- Ti2Zr3N5 [Immm], (010) facet, 8.9 Å thick: DFT-r2SCAN work function 2.17 eV